With r²SCAN, we obtain for a nickel-on-palladium substitution (12-fold site) in monoclinic La₃Pd₅Si [No. 12] (1 out of 20) a substitution energy of 1.1 eV.
Calculations on trigonal Ni₂Pt₇(112̄0) [No. 162] (7.1 Å thick film) with r²SCAN yield a magnetic moment of 0.5 μB/atom.
With r²SCAN, we obtain for SrMg5Te2Se4 [C2] a volume of 24 Å³/atom.
With HSEsol, we obtain for tetragonal Ag₇Al(100) [No. 139] (8.1 Å thick film) a calculated band gap of 0.0 eV.
Calculations on orthorhombic Sn₂SrTe₃(010) [No. 71] (9.6 Å thick film) with BLYP yield an ionization potential of 4.0 eV.
With GGA-PBEsol, we obtain for monoclinic Ag₅Br₂F₃ [No. 12] a lowest optical phonon at the zone centre (negative if imaginary) of 28.13 cm⁻¹.
Calculations on a neutral titanium vacancy (site 2 of 2) in monoclinic ordered TiTa₀.₂₅Nb₀.₇₅C₂ [No. 12] (48-atom supercell, elemental reference states) with r²SCAN yield a formation energy of 6.6 eV.
Calculations on hexagonal Pt₃Si₂Sr(101̄0) [No. 194] (7.2 Å thick film) with SevenNet-0 (machine-learned potential) yield a surface energy of 1.3 J/m2.
With r²SCAN, we obtain for a neutral hydrogen vacancy in monoclinic CsFH [No. 12] (24-atom supercell, elemental reference states) a formation energy of 2.3 eV.
Calculations on tetragonal MoRu₃V₂(110) [No. 123] (8.2 Å thick film) with DFT-LDA (remark: doubtful: it includes the strain energy of another functional's geometry) yield a surface energy of 3.1 J/m2.
Calculations on rhombohedral InSbTe₂(112̄0) [No. 160] (4.3 Å thick film) with MGGAC yield a calculated smallest direct gap of 1.443 eV.
Calculations on a tantalum-on-molybdenum substitution in orthorhombic molybdenum diphosphide (MoP₂) [No. 36] (1 out of 12) with r²SCAN+SOC (remark: doubtful: it includes the strain energy of another functional's geometry) yield a substitution energy of -0.2 eV.
With N12, we obtain for monoclinic Ag₂GaZn₈(100) [No. 12] (13.4 Å thick film) a work function of 3.8 eV.
With HSE, we obtain for monoclinic Ge₂MgSb₇Te₁₄ [No. 6] (close dopant pair) (remark: doubtful: it includes the strain energy of another functional's geometry) an interaction energy of the pair (negative for attraction) of 0.309 eV.
With r²SCAN+rVV10, we obtain for a vanadium-on-scandium substitution (site 1 of 2) in rhombohedral O₆ScY₃ [No. 148] (1 out of 4) a calculated gap between filled and empty levels of 1.055 eV.
Calculations on a neutral Cl vacancy (site 1 of 2) in KYIn2Cl6 [R3] (30-atom cell) with r²SCAN yield a net spin moment of the cell of 1 μB and a largest spin moment on one atom of 0.146 μB.
Calculations on orthorhombic ScSnZn(100) [No. 62] (13.3 Å thick film) with r²SCAN yield a mean distance to the nearest neighbour of 2.738 Å, a distance between the film's outermost nuclei of 13.33 Å and a shortest distance between two atoms of 2.637 Å.
With PET-OMAD-S (machine-learned potential), we obtain for rhombohedral AlSbTeZn [No. 160] a formation energy of -0.3 eV/atom.
With HSE, we obtain for rhombohedral Mo₄VW₈(101̄1) [No. 166] (11.4 Å thick film) a work function of 4.0 eV.
Calculations on a freestanding sheet of monoclinic dichlorodioxomolybdenum(VI) (MoO₂Cl₂) [No. 9] (2 layers thick) with r²SCAN+rVV10 yield an ionization potential of 8.4 eV.
Calculations on trigonal ordered Mg₀.₂₅Zn₀.₇₅Te(112̄0) [No. 156] (8.7 Å thick film) with r²SCAN yield an electron affinity of 3.0 eV.
With DFT-LDA, we obtain for Ba5AgZn4 [P4/mmm] a density of states within about 0.2 eV of the Fermi level of 0.786 states/eV per atom.
Calculations on the (010) surface of MgOsO4 [Cmmm] (13.0 Å film) with SevenNet-0+D3(BJ) (machine-learned potential) yield a surface energy of 0.7 J/m2.
With PBEsol+DMFT, we obtain for cubic NiRh₂S₄ [No. 227] a largest lasting moment of a d shell in the paramagnet of 0.200 μB, a largest instantaneous moment of a d shell of 1.206 μB and a mass enhancement of the quasiparticles of 1.295.